Calculated properties

* neutral Zn atom interacting with a neutral Os atom in vacuum, lowest electronic state found, relative to the separated-atom limit: scalar-relativistic LDA (remark: not checked against measurements) interaction energy (0.8 Å apart) 442.7 eV, interaction energy (0.9 Å apart) 263.7 eV
* an isolated pair of neutral Ar and Ca atoms, lowest electronic state found, relative to the separate atoms: scalar-relativistic CCSD(T) (remark: not checked against measurements) interaction energy (1.1 Å apart) 67.92 eV, interaction energy (1.2 Å apart) 48.96 eV, interaction energy (1.3 Å apart) 35.32 eV, interaction energy (1.4 Å apart) 25.60 eV, interaction energy (1.5 Å apart) 18.48 eV, interaction energy (1.6 Å apart) 13.25 eV
* neutral Ga atom interacting with a neutral Lu atom in vacuum, lowest electronic state found, relative to the separated-atom limit: scalar-relativistic Hartree-Fock (remark: not checked against measurements) interaction energy (0.8 Å apart) 438.7 eV, interaction energy (0.9 Å apart) 266.1 eV, interaction energy (1 Å apart) 168.0 eV, interaction energy (1.1 Å apart) 108.4 eV, interaction energy (1.2 Å apart) 71.06 eV, interaction energy (1.3 Å apart) 47.20 eV
* neutral Cu atom interacting with a neutral Os atom in vacuum, lowest electronic state found, relative to the separated-atom limit: scalar-relativistic CCSD(T) (remark: not checked against measurements) interaction energy (0.9 Å apart) 253.1 eV
* neutral Na atom interacting with a neutral Sc atom in vacuum, lowest electronic state found, relative to the separated-atom limit: scalar-relativistic ωB97M-V (remark: not checked against measurements) interaction energy (0.4 Å apart) 1057.9 eV, interaction energy (0.45 Å apart) 766.2 eV, interaction energy (0.5 Å apart) 558.2 eV, interaction energy (0.6 Å apart) 314.0 eV, interaction energy (0.7 Å apart) 191.5 eV, interaction energy (0.8 Å apart) 125.7 eV
* neutral B atom interacting with a neutral O atom in vacuum, lowest electronic state found, relative to the separated-atom limit: scalar-relativistic PBE0 (remark: not checked against measurements) interaction energy (0.25 Å apart) 628.4 eV, interaction energy (0.3 Å apart) 421.8 eV, interaction energy (0.35 Å apart) 298.6 eV, interaction energy (0.4 Å apart) 221.1 eV, interaction energy (0.45 Å apart) 168.3 eV, interaction energy (0.5 Å apart) 126.7 eV
* neutral Si atom interacting with a neutral V atom in vacuum, lowest electronic state found, relative to the separated-atom limit: scalar-relativistic MP2 (remark: not checked against measurements) interaction energy (0.15 Å apart) 11082.1 eV, interaction energy (0.2 Å apart) 6336.5 eV, interaction energy (0.25 Å apart) 4023.1 eV, interaction energy (0.3 Å apart) 2738.1 eV, interaction energy (0.35 Å apart) 1862.5 eV, interaction energy (0.4 Å apart) 1300.8 eV
* an isolated pair of neutral Re and Bi atoms, lowest electronic state found, relative to the separate atoms: scalar-relativistic CCSD(T) (remark: not checked against measurements; less sure, as one determinant describes the pair poorly) interaction energy (0.45 Å apart) 8146.6 eV
* neutral Br atom interacting with a neutral La atom in vacuum, lowest electronic state found, relative to the separated-atom limit: scalar-relativistic MP2 (remark: not checked against measurements) interaction energy (0.4 Å apart) 5303.9 eV, interaction energy (0.45 Å apart) 3759.0 eV, interaction energy (0.5 Å apart) 2762.4 eV, interaction energy (0.7 Å apart) 954.1 eV, interaction energy (0.8 Å apart) 575.4 eV, interaction energy (0.9 Å apart) 365.4 eV
* neutral Cl atom interacting with a neutral Cd atom in vacuum, lowest electronic state found, relative to the separated-atom limit: scalar-relativistic PBE0 (remark: not checked against measurements; the basis may hold a barely bound electron too tightly) interaction energy (0.45 Å apart) 1997.2 eV
* neutral As atom interacting with a neutral Hf atom in vacuum, lowest electronic state found, relative to the separated-atom limit: scalar-relativistic r2SCAN (remark: not checked against measurements; lacks spin-orbit coupling, which matters here) interaction energy (1.6 Å apart) 11.04 eV, interaction energy (1.8 Å apart) 1.867 eV, interaction energy (2 Å apart) -2.103 eV, interaction energy (2.2 Å apart) -3.376 eV
* neutral Li atom interacting with a neutral Be atom in vacuum, lowest electronic state found, relative to the separated-atom limit: scalar-relativistic Hartree-Fock (remark: not checked against measurements) interaction energy (2 Å apart) 0.552 eV, interaction energy (2.2 Å apart) 0.120 eV
* neutral H atom interacting with a neutral Hg atom in vacuum, lowest electronic state found, relative to the separated-atom limit: scalar-relativistic LDA (remark: not checked against measurements) interaction energy (1.3 Å apart) 0.942 eV, interaction energy (1.4 Å apart) 0.040 eV, interaction energy (1.5 Å apart) -0.462 eV, interaction energy (1.6 Å apart) -0.712 eV
* an isolated pair of neutral Al and Os atoms, lowest electronic state found, relative to the separate atoms: scalar-relativistic PBE0 (remark: not checked against measurements) interaction energy (0.25 Å apart) 9274.2 eV, interaction energy (0.3 Å apart) 5908.4 eV, interaction energy (0.35 Å apart) 3960.5 eV, interaction energy (0.4 Å apart) 2759.3 eV, interaction energy (0.45 Å apart) 1967.0 eV, interaction energy (0.5 Å apart) 1421.6 eV
* neutral Si atom interacting with a neutral Ag atom in vacuum, lowest electronic state found, relative to the separated-atom limit: scalar-relativistic ωB97M-V (remark: not checked against measurements) interaction energy (0.5 Å apart) 1227.3 eV, interaction energy (0.6 Å apart) 703.6 eV, interaction energy (0.7 Å apart) 430.6 eV, interaction energy (0.8 Å apart) 272.4 eV, interaction energy (0.9 Å apart) 167.3 eV, interaction energy (1 Å apart) 102.2 eV
* neutral Sn atom interacting with a neutral Re atom in vacuum, lowest electronic state found, relative to the separated-atom limit: scalar-relativistic MP2 (remark: not checked against measurements) interaction energy (1 Å apart) 291.1 eV
* neutral Zn atom interacting with a neutral Se atom in vacuum, lowest electronic state found, relative to the separated-atom limit: scalar-relativistic Hartree-Fock (remark: not checked against measurements) interaction energy (0.6 Å apart) 901.1 eV, interaction energy (0.7 Å apart) 530.2 eV, interaction energy (0.8 Å apart) 299.3 eV, interaction energy (0.9 Å apart) 172.8 eV, interaction energy (1 Å apart) 104.1 eV, interaction energy (1.1 Å apart) 64.98 eV
* neutral Mn atom interacting with a neutral Sb atom in vacuum, lowest electronic state found, relative to the separated-atom limit: scalar-relativistic r2SCAN (remark: not checked against measurements) interaction energy (1.3 Å apart) 46.12 eV, interaction energy (1.4 Å apart) 29.83 eV, interaction energy (1.5 Å apart) 19.31 eV, interaction energy (1.6 Å apart) 12.40 eV, interaction energy (1.8 Å apart) 4.233 eV, interaction energy (2 Å apart) 0.529 eV
* neutral N atom interacting with a neutral Ne atom in vacuum, lowest electronic state found, relative to the separated-atom limit: scalar-relativistic PBE0 (remark: not checked against measurements) interaction energy (1.3 Å apart) 5.733 eV, interaction energy (1.4 Å apart) 4.683 eV, interaction energy (1.5 Å apart) 3.970 eV, interaction energy (1.6 Å apart) 2.727 eV, interaction energy (1.8 Å apart) 1.270 eV, interaction energy (2 Å apart) 0.580 eV
* an isolated pair of neutral S and Pd atoms, lowest electronic state found, relative to the separate atoms: scalar-relativistic CCSD(T) (remark: not checked against measurements) interaction energy (0.6 Å apart) 770.8 eV, interaction energy (0.7 Å apart) 468.9 eV, interaction energy (0.8 Å apart) 285.7 eV, interaction energy (0.9 Å apart) 170.2 eV, interaction energy (1 Å apart) 102.1 eV, interaction energy (1.1 Å apart) 62.00 eV
* neutral Cl atom interacting with a neutral Zr atom in vacuum, lowest electronic state found, relative to the separated-atom limit: scalar-relativistic MP2 (remark: not checked against measurements) interaction energy (0.35 Å apart) 3410.6 eV, interaction energy (0.4 Å apart) 2445.1 eV, interaction energy (0.45 Å apart) 1739.5 eV, interaction energy (0.5 Å apart) 1266.6 eV, interaction energy (0.6 Å apart) 728.9 eV, interaction energy (0.7 Å apart) 455.1 eV
* neutral Rh atom interacting with a neutral Os atom in vacuum, lowest electronic state found, relative to the separated-atom limit: scalar-relativistic MP2 (remark: not checked against measurements) interaction energy (0.4 Å apart) 7721.9 eV
* neutral N atom interacting with a neutral Au atom in vacuum, lowest electronic state found, relative to the separated-atom limit: scalar-relativistic Hartree-Fock (remark: not checked against measurements) interaction energy (1.1 Å apart) 34.19 eV, interaction energy (1.2 Å apart) 20.92 eV, interaction energy (1.3 Å apart) 12.72 eV, interaction energy (1.4 Å apart) 7.665 eV, interaction energy (1.5 Å apart) 4.560 eV, interaction energy (1.6 Å apart) 2.660 eV
* neutral Cd atom interacting with a neutral Ir atom in vacuum, lowest electronic state found, relative to the separated-atom limit: scalar-relativistic PBE0 (remark: not checked against measurements; lacks spin-orbit coupling, which matters here) interaction energy (1.8 Å apart) 8.373 eV, interaction energy (2 Å apart) 2.600 eV, interaction energy (2.2 Å apart) 0.254 eV, interaction energy (2.4 Å apart) -0.720 eV
* neutral C atom interacting with a neutral Si atom in vacuum, lowest electronic state found, relative to the separated-atom limit: scalar-relativistic ωB97M-V (remark: not checked against measurements) interaction energy (0.3 Å apart) 918.3 eV, interaction energy (0.35 Å apart) 639.8 eV, interaction energy (0.4 Å apart) 454.0 eV, interaction energy (0.45 Å apart) 328.3 eV, interaction energy (0.5 Å apart) 242.1 eV, interaction energy (0.6 Å apart) 139.4 eV
* neutral K atom interacting with a neutral Co atom in vacuum, lowest electronic state found, relative to the separated-atom limit: scalar-relativistic CCSD(T) (remark: not checked against measurements) interaction energy (1.8 Å apart) 2.117 eV, interaction energy (2 Å apart) 0.830 eV, interaction energy (2.2 Å apart) 0.083 eV, interaction energy (2.4 Å apart) -0.380 eV
* neutral Ni atom interacting with a neutral Rh atom in vacuum, lowest electronic state found, relative to the separated-atom limit: scalar-relativistic MP2 (remark: not checked against measurements) interaction energy (0.3 Å apart) 8033.9 eV, interaction energy (0.35 Å apart) 5397.1 eV, interaction energy (0.4 Å apart) 3739.4 eV, interaction energy (0.45 Å apart) 2674.8 eV, interaction energy (0.5 Å apart) 1964.9 eV, interaction energy (0.6 Å apart) 1031.8 eV
* single gas-phase pair of neutral Sb atoms, lowest electronic state found, relative to the separated-atom limit: scalar-relativistic MP2 (remark: not checked against measurements) interaction energy (1.5 Å apart) 35.17 eV, interaction energy (1.6 Å apart) 22.67 eV, interaction energy (1.8 Å apart) 8.099 eV, interaction energy (2 Å apart) 1.232 eV, interaction energy (2.2 Å apart) -1.725 eV, interaction energy (2.4 Å apart) -2.704 eV
* neutral Cl atom interacting with a neutral Cr atom in vacuum, lowest electronic state found, relative to the separated-atom limit: scalar-relativistic CCSD(T) (remark: not checked against measurements; less sure, as one determinant describes the pair poorly) interaction energy (2 Å apart) -3.410 eV
* neutral Ca atom interacting with a neutral Y atom in vacuum, lowest electronic state found, relative to the separated-atom limit: scalar-relativistic LDA (remark: not checked against measurements) interaction energy (0.25 Å apart) 8368.1 eV, interaction energy (0.3 Å apart) 5503.1 eV, interaction energy (0.35 Å apart) 3836.0 eV, interaction energy (0.4 Å apart) 2663.7 eV, interaction energy (0.45 Å apart) 1888.7 eV, interaction energy (0.5 Å apart) 1384.2 eV
* an isolated pair of neutral Ba and Tl atoms, lowest electronic state found, relative to the separate atoms: scalar-relativistic ωB97M-V (remark: not checked against measurements; lacks spin-orbit coupling, which matters here) interaction energy (1.2 Å apart) 162.4 eV, interaction energy (1.3 Å apart) 109.7 eV, interaction energy (1.4 Å apart) 75.41 eV, interaction energy (1.5 Å apart) 52.56 eV, interaction energy (1.6 Å apart) 36.99 eV, interaction energy (1.8 Å apart) 18.64 eV
* single gas-phase pair of neutral K atoms, lowest electronic state found, relative to the separated-atom limit: scalar-relativistic MP2 (remark: not checked against measurements) interaction energy (0.5 Å apart) 843.2 eV, interaction energy (0.6 Å apart) 518.4 eV, interaction energy (0.7 Å apart) 338.3 eV, interaction energy (0.8 Å apart) 219.9 eV, interaction energy (0.9 Å apart) 142.9 eV, interaction energy (1 Å apart) 97.12 eV